First-principles data

rev-vdW-DF2 on r2SCAN+rVV10 geometries gives one Kr atom in amorphous phase of Nb2O5 (at one cell's bottleneck, in a ring of 6 Nb and 6 O atoms, centred 2.06 Å from the nearest atom of the undisturbed glass, closest contact Kr to O 2.77 Å) (remark: not checked against measurements; a learned potential made the glass; bonds of the glass change) a permeation energy barrier ΔE_perm (top of the easiest pathway through the glass, with the free gas as zero) of 1.43 eV and an ETS − E_min for diffusion (TS: highest point of the easiest path through the glass, min: lowest-energy site) of 1.67 eV.

PBE0-D3(BJ) on r2SCAN+rVV10 geometries predicts that one NH3 molecule in amorphous phase of GeS2 (one amorphous cell, at the diffusion path's bottleneck, nearest atom 2.67 Å from its center in the gas-free matrix, minimum penetrant–matrix distance H–S 2.60 Å) (remark: not checked against measurements; a learned potential made the glass; one of the path's saddles is unconfirmed, so the barrier may be too low; a lower path may be missing) has a permeation energy barrier ΔE_perm (top of the easiest pathway through the glass, with the free gas as zero) of -0.08 eV and an ETS − E_min for diffusion (TS: highest point of the easiest path through the glass, min: lowest-energy site) of 1.29 eV.

r2SCAN+rVV10 predicts that one H2 molecule in amorphous phase of Sc2O3 (at one cell's bottleneck, in a ring of 4 Sc and 4 O atoms, centred 1.4 Å from the nearest atom of the undisturbed glass, closest contact H to O 1.59 Å) (remark: not checked against measurements; a learned potential made the glass; bonds of the glass change; for the intact gas, which may also react with the glass; a lower path may be missing) has a permeation energy barrier ΔE_perm (top of the easiest pathway through the glass, with the free gas as zero) of 2.02 eV, an ETS − E_min for diffusion (TS: highest point of the easiest path through the glass, min: lowest-energy site) of 1.89 eV and a zero-point energy correction to the permeation barrier of 0.20 eV.

r2SCAN on r2SCAN+rVV10 geometries predicts that one N2 molecule in amorphous phase of Na2Si2O5 (at one cell's bottleneck, in a ring of 2 Na, 4 Si and 6 O atoms, centred 2.23 Å from the nearest atom of the undisturbed glass, closest contact N to Na 2.44 Å) (remark: not checked against measurements; a learned potential made the glass) has a permeation energy barrier ΔE_perm (top of the easiest pathway through the glass, with the free gas as zero) of 1.50 eV and an ETS − E_min for diffusion (TS: highest point of the easiest path through the glass, min: lowest-energy site) of 1.60 eV.